Simulation summary

When manganese(III) phosphate (I-4, No. 82) is calculated with r²SCAN+U, the largest atomic moment is 3.27 μB, the magnetisation is 0.00 T and the lead of parallel spins over the best other order is -1 meV per magnetic atom.
We ran DFT (r2SCAN) on ZnHgCa (P-6m2, No. 187) and found that its volume is 23 Å³/atom.
When trimanganese carbide (Pnma, No. 62) is calculated with DFT-PBE, the largest atomic moment is 0.70 μB, the magnetisation is 0.00 T, the size of the spin polarisation at Fermi level is 0.0 % and the lead of parallel spins over the best other order is -3 meV per magnetic atom.
We ran DFT-PBEsol on Pd4Ag3O12 (Immm, No. 71) and found that its density is 6.93 g/cm³ and its states at Fermi level is 0.48 per eV per atom.
We ran DFT (r2SCAN) on WZrC2 (Pnma, No. 62) and found that its density is 10.54 g/cm³, its energy above competing phases is 86 meV/atom, its cohesive energy is 7.73 eV/atom and its states at Fermi level is 0.21 per eV per atom.
We ran r²SCAN+rVV10 on HfNI (R-3m) and found that its volume is 21 Å³/atom.
When RhNaS2 (P-3m1, No. 164) is calculated with hybrid DFT (HSE06), the calculated band gap is 2.1 eV.
When CoCs2Cl6 (I4/mmm, No. 139) is calculated with r²SCAN+U+rVV10, the volume is 28 Å³/atom.
When SeOBr2 (P-1) is calculated with DFT (r2SCAN), the density is 3.59 g/cm³, the energy above competing phases is 6 meV/atom and the cohesive energy is 2.36 eV/atom. As measured, SeOBr2 (phase not stated) has a density of 3.38 g/cm³ (298 K).
We ran r²SCAN+rVV10 on CrTiF5 (C2/c) and found that its density is 3.48 g/cm³, its energy above competing phases is 41 meV/atom and its cohesive energy is 5.12 eV/atom.
We ran DFT (r2SCAN) on Pb2CdMg2Ba (Amm2, No. 38) and found that its formation energy is -0.4 eV/atom.
When MgNa2GeO4 (Pc, No. 7) is calculated with DFT-PBE, the density is 3.09 g/cm³, the energy above competing phases is -16 meV/atom and the cohesive energy is 4.50 eV/atom.
We ran r²SCAN+rVV10 on ThLiNF2 (I41/amd, No. 141) and found that its density is 7.34 g/cm³, its energy above competing phases is 79 meV/atom and its cohesive energy is 6.02 eV/atom.
When Cs2CaSi4 (P21/m) is calculated with hybrid DFT (HSE06), the calculated least direct gap is 2.27 eV.
We ran r²SCAN+rVV10 on nitrosyl chloride (Pnma, No. 62) and found that its formation energy is -0.1 eV/atom.
When TiLiF4 (I41md, No. 109) is calculated with r²SCAN+rVV10, the density is 3.28 g/cm³, the energy above competing phases is 22 meV/atom and the cohesive energy is 5.19 eV/atom.
When B2 MgAg (Pm-3m) is calculated with DFT (r2SCAN), the shear modulus is 32 GPa and the Young's modulus is 84 GPa.
When manganese(II) fluoride (P-3m1, No. 164) (start: HSE06) is calculated with DFT (HSE06), the band gap of the HSE06 run from which G0W0 starts is 4.21 eV.
When silver hexachloroplatinate (R-3, No. 148) is calculated with DD-r²SCANH with spin-orbit coupling, the calculated band gap is 3.4 eV.
When InTlCs2Cl6 (Fm-3m, No. 225) is calculated with r²SCAN+rVV10, the net magnetic moment is 0.0 μB/atom.
We ran an optimally tuned hybrid (PBE-based) on Ti3ScN5 (Cm, No. 8) and found that its calculated excess of the least direct gap over the band gap, by the optimally tuned hybrid is 0.44 eV, its tuned share of exact exchange at short range is 11.3 % and its spread of the Wannier function that it's tuned on is 1.89 Å².
When MgAl2O7B2 (R-3, No. 148) is calculated with hybrid DFT (HSE06), the calculated band gap is 6.8 eV.
When Sm2ScN3 (P-3m1) is calculated with DFT-PBE, the shear modulus is 109 GPa and the Young's modulus is 266 GPa.
When KAl2H7 (P4/mmm) is calculated with DFT-PBEsol, the volume is 11 Å³/atom.
We ran HSEsol on Al3TlSe5 (R3m, No. 160) and found that its formation energy is -0.8 eV/atom.
We ran DFT (r2SCAN) on SrLi4 (I4/mmm, No. 139) and found that its calculated band gap is 0.0 eV.
When V3CrAsSe3 (P3m1, No. 156) is calculated with DFT (r2SCAN), the volume is 18 Å³/atom.
When ZrNa2Se3 (P63/mcm, No. 193) is calculated with DFT-PBE, the formation energy is -1.3 eV/atom.
We ran DFT (r2SCAN) on Mn5Co3Li2Se10 (C222, No. 21) and found that its volume is 23 Å³/atom.
When HoLiO2 (I41/amd, No. 141) is calculated with optB86b-vdW (remark: 4f moments left out), the net magnetic moment is 0.0 μB/atom.
When Zn2Lu3P3S2 (R-3m, No. 166) is calculated with r²SCAN+rVV10, the density is 6.60 g/cm³, the energy above competing phases is 2 meV/atom and the cohesive energy is 4.87 eV/atom.
When CuNaSe (P63/mmc, No. 194) is calculated with DFT (r2SCAN), the bulk modulus is 44 GPa.